DFT results

r2SCAN+rVV10 run on antipolar o-Hf₀.₅Zr₀.₅O₂ (Pbca) with 12.5% Sm cation substitution compensated by 3.12% vacancies on the O sublattice, stress-free, Hf₁₄Zr₁₄Sm₄O₆₂ SQS supercell, one configuration finished: mean atomic charge of Sm from Bader analysis = 2.20 e, mean atomic charge of Hf from Bader analysis = 2.72 e, mean atomic charge of Zr from Bader analysis = 2.68 e, mean atomic charge of O from Bader analysis = -1.36 e
PBE0-D3(BJ)//ωB97X-D3(BJ) run on gaseous PdS, name: palladium monosulfide (remark: the singlet is spin-contaminated, so the true gap is probably about twice this) finished: S–T gap E_singlet − E_triplet (without ZPVE) = 0.39 eV
RPBE//r2SCAN+rVV10 run on otherwise clean AlAs(110), reaction AsH3(g) + CH3* → AsH2* + CH4(g) (exchange with a surface group; the molecule's H atom bonds to the surface group's C atom, and the rest of the molecule stays on the surface) at a surface Al atom, a neighbouring As bears H, 1.36 nm² cell (remark: not checked against measurements; the barrier may be largely the molecule's release from another site) finished: ΔE‡ (from the adsorbed state) = 1.66 eV, ΔE‡ measured from the infinitely separated reactants = 1.38 eV, activation energy of the reverse reaction starting from the adsorbed products = 1.59 eV
r2SCAN+rVV10 run on α-cristobalite SiO2(101) with 4.9 Si-CH3 per nm², etch step (*O)3Si(CH3) + H2O(g) → (*O)3Si(OH) + CH4(g) (H2O replacing CH3), cell area 1.63 nm² finished: slab HOMO energy vs. vacuum after reaction, with any gas-phase product removed = -7.38 eV, bottom of the slab's unoccupied states relative to vacuum at the end of the step, with any evolved gas removed = -0.74 eV, Δμ⊥ per cell (outward positive, post-step minus pre-step surface, any gas product gone) = -0.06 e Å
rev-vdW-DF2 run on XeF2 adsorbed on bare C54-TiSi2(001), coverage 0.64 per nm², reacted: split into Xe (on Ti) and 2 × F (on Ti), 2 Xe-F bonds opened (remark: not checked against measurements; the thin slab distorts; the surface is metastable, as it has a lower form) finished: energy change on reactive adsorption of the gas-phase molecule (negative if exothermic) = -8.24 eV
r2SCAN (VASP) run on cubic Al₃Sc (scandium trialuminide) (Pm3̄m, cubic), Pd substituting for Al at the (111) antiphase boundary, R = 1/2[11̄0] finished: QTAIM charge of Pd in the site adjacent to the fault plane = -1.9 e, closest palladium–aluminum contact at the position nearest the plane of the fault = 2.745 Å, distance of the Pd atom from its nominal position when occupying the site nearest the fault plane = 0.07 Å, Q_Bader(Pd), far from the fault = -1.9 e, shortest nearest-neighbour distance d(Pd–Al) at a site remote from the fault = 2.801 Å, off-center displacement of Pd far from the fault = 0.00 Å
r2SCAN-D4//ωB97X-D3(BJ) run on gas-phase dipolar dissociation e⁻ + Sc(OH) → Sc⁺ + OH⁻ + e⁻ (remark: not checked against measurements; an electronic state is unsure) finished: thermochemical threshold Eth(0 K) = 9.64 eV
LAK ΔSCF on r2SCAN geometries run on amorphous InGaZnO₄ generated with a cooling rate of 3 K/ps, O atom (neighbours Ga at 1.84 Å (which has 4 O), Ga at 1.86 Å (4 O), In at 2.18 Å (5 O)), quenched sample no. 3, free of defects (remark: not checked against measurements; a learned potential made the glass) finished: O 1s BE shift vs. mean O BE of the defect-free film = 0.44 eV
transition-state theory on r2SCAN+rVV10 run on pristine NiAl(110), reaction Hf(NMe2)4 → C8H23HfN4* + H* (by C-H scission; Hf(NMe2)4 = tetrakis(dimethylamido)hafnium) at a full inhibitor layer of aniline (bound by aniline → C6H6N* + ½ H2; 4.3 per nm²), less one molecule per cell,, 10 Pa gas pressure, 0.92 nm² cell (remark: not checked against measurements; crowded by its periodic images; with estimated vibrations) finished: kB T² d ln k/dT for the reaction from the adsorbed state at 250 °C = 1.33 eV, log₁₀ of the Arrhenius prefactor for the surface reaction starting from the adsorbed state, in s⁻¹, at 250 °C = 8.6, log k (base 10, k in s⁻¹) for the surface reaction from the adsorbed state at 250 °C = -4.2
r²SCAN run on amorphous Ga-Zn oxide (Ga:Zn = 2:1), O atom (bonded to 3 Ga; 2.58 Å from the defect) at an O vacancy holding two H (charge +2; as one H on metal and a hydroxyl; the missing O was bonded to 3 Ga; nearest metals Ga at 1.6 Å, Ga at 2.0 Å, Ga at 2.3 Å, Zn at 3.1 Å and Ga at 3.2 Å) (remark: not checked against measurements; a learned potential made the glass; without the cell's charged background, about 0.2 eV higher per unit of positive charge; with the core hole its sign may differ) finished: initial-state chemical shift of the O 1s binding energy from its mean in the defect-free film = 1.20 eV, initial-state chemical shift of the O 1s XPS binding energy from the same atom's defect-free value = 0.78 eV
r2SCAN+rVV10 run on a free-standing (010) film of 2 cation layers cut from polar orthorhombic (Pca21) HfO2, polar axis c, with 2 H2O taken up on each face per 26 Å² cell (remark: not checked against measurements; sensitive to the arrangement of H) finished: vacuum-level difference ΔE_vac between the two sides (absolute value) = 0.00 eV, ionisation potential shift relative to the clean slab (measured from the bulk valence band maximum, averaged over the two faces) = -0.47 eV
B3LYP-D4/C-PCM with no outer waters run on aqueous [Sr(OH)(H2O)7]⁺, distorted square antiprismatic, singlet finished: maximum harmonic vibrational wavenumber = 3848 cm^-1
transition-state theory on RPBE with PBEsol's prefactor run on single Ru adatom at a type-A step edge (square microfacet) of Ru(0001) with every third edge atom replaced by Ta (remark: the same calculation in r2SCAN+rVV10 missed its lab check on barriers; the added element's arrangement is assumed) finished: terrace diffusion hop rate per path at 25 °C = 34 s⁻¹, terrace diffusion hop rate per path at 100 °C = 5500 s⁻¹, terrace diffusion hop rate per path at 250 °C = 1.8e+06 s⁻¹, terrace diffusion hop rate per path at 400 °C = 4.5e+07 s⁻¹
rev-vdW-DF2 with spin-orbit coupling run on bilayer of α-In2Se3-type Ga2S3 (fourfold side down) in AbBcA CbBaC stacking, atomic planes listed from the bottom, A/B/C for anions and a/b/c for cations (remark: not checked against measurements) finished: calculated band gap = 0.31 eV
rev-vdW-DF2//r2SCAN+rVV10 run on MnCl2(10-14), reaction Mn* + TMEDA(g) → Mn(TMEDA)* (TMEDA = tetramethylethylenediamine) at a top Mn atom (originally bonded to 5 Cl), 1.58 nm² cell (remark: not checked against measurements) finished: reaction energy for uptake of the ligand = -1.43 eV
LAK on r2SCAN geometries run on amorphous In-Ga-Zn oxide (In:Ga:Zn = 2:1:1), Ga atom (bonded to 4 O; to 5 O without the defect; 2.50 Å from the defect) at an O vacancy (charge +2; the missing O was bonded to 2 In and 2 Ga; nearest metals In at 2.2 Å, In at 2.5 Å, Ga at 2.5 Å, Ga at 2.6 Å and In at 3.0 Å) (remark: such values missed their lab check; a learned potential made the glass; includes a lasting rearrangement of the glass; the sign means little, as η is near 1) finished: ⁷¹Ga NMR quadrupolar coupling parameter C_Q = -17.6 MHz
HSE06 on r2SCAN geometries run on amorphous 1:3:2 indium-gallium-zinc oxide, O atom (neighbours Ga at 1.79 Å (which has 3 O), Ga at 1.99 Å (5 O), In at 2.14 Å (5 O); 2.1 Å from the defect) at an O vacancy (charge +1; the missing O was bonded to 2 Ga and 1 Zn; nearest metals Zn at 2.0 Å, Ga at 2.3 Å, Ga at 2.4 Å, Ga at 3.0 Å and In at 3.4 Å) (remark: a learned potential made the glass; this form is never the stable one in HSE06) finished: s-projected atomic spin population (PAW sphere) = 0.008 electrons, p-electron spin moment of the atom within its PAW sphere = 0.063 electrons
LAK on r2SCAN geometries run on a-Ga-Zn-O (cation ratio Ga:Zn = 1:1), Ga atom (neighbours O at 1.84, 1.85, 1.87 and 1.89 Å; nearest metal Ga at 3.02 Å; 4.6 Å from the defect) at an O vacancy (charge +1; the missing O was bonded to 1 Ga and 2 Zn; nearest metals Ga at 1.6 Å, Zn at 1.9 Å, Zn at 1.9 Å, Zn at 3.4 Å and Zn at 3.5 Å) (remark: not checked against measurements; a learned potential made the glass; the isotropic part lacks core polarization; this form is never the stable one in HSE06) finished: A_iso(⁶⁹Ga) = 78.7 MHz, principal ⁶⁹Ga hyperfine coupling constant of smallest magnitude = 75.8 MHz, principal value of A(⁶⁹Ga) with the second-largest magnitude = 76.1 MHz, ⁶⁹Ga hyperfine tensor eigenvalue of greatest magnitude = 84.1 MHz
PBEsol + Landauer transport run on N at the Σ19 (116)[1-10] symmetric tilt grain boundary in bcc Mo, interstitial, 1.63 solute atoms per nm² (remark: the same calculation in r2SCAN missed its lab check on pure metals' clean boundaries; may not be converged) finished: change in specific resistance relative to the clean grain boundary = -0.108 fΩ m², specific resistance = 0.712 fΩ m², mean electron reflection probability = 47.5 %, conductance per area from the Landauer formula = 0.6673 ×10¹⁵ S/m²
HSE06 (relaxed in HSE06) run on single N-for-O substitution in an amorphous oxide with cation composition In:Ga:Zn = 3:1:1, Fermi level at the conduction band edge, reference states ½N₂ and ½O₂, oxygen site with original nearest neighbors Ga (1.83 Å) and In (2.07, 2.20 Å) (remark: a learned potential made the glass; not checked against measurements, and a related check on crystals missed; one site in one model) finished: E_form, charge state +1 = 5.11 eV, E_form, charge state 0 = 4.48 eV, E_form, charge state -1 = 4.28 eV
r2SCAN+rVV10 run on Pbca-ZrO₂ (antipolar orthorhombic polymorph), polar-phase (111) in-plane lattice, ε∥ = +1%, this phase in its lowest-energy epitaxial orientation finished: cell volume per cation = 34.13 Å^3, σ∥ (mean in-plane stress, tensile positive) = 4.7 GPa
LAK on r2SCAN geometries run on a-Ga₂O₃, O atom (bonded to 3 Ga; 2.58 Å from the defect) at an O vacancy holding two H (charge 0; as two H on metals; the missing O was bonded to 3 Ga; nearest metals Ga at 1.6 Å, Ga at 1.8 Å, Ga at 2.7 Å, Ga at 2.8 Å and Ga at 3.4 Å) (remark: such values missed their lab check; a learned potential made the glass) finished: C_Q (e²qQ/h) of ¹⁷O = 6.44 MHz
harmonic transition-state theory on RPBE//rev-vdW-DF2 run on SiH₃I* → SiH₃* + I* on the Si-terminated NbSi₂(101̄2) surface (remark: it probably has a faster way to split) finished: log10 of the reverse rate constant in s⁻¹ at 300 °C, per site at unit coverages = 0.1, log10 of the reactive sticking probability at 300 °C = -8.1
B3LYP-D4/C-PCM run on the first transition state in the aqueous cleavage of the Si-O bond of Si(OPO(OH)2)(OSiH3)2-OSiH3 (a cluster model of SiO2) by HF, 3 further explicit waters, etchant at 1 mol/L, associative path; at this point: Si-F forms and H transfer finished: d(Si–O) for the bond to the leaving group = 1.691 Å, absolute value of the imaginary frequency = 166 cm^-1, silicon–fluorine separation along the forming bond = 2.091 Å, attack angle relative to the bond to the leaving group = 179 °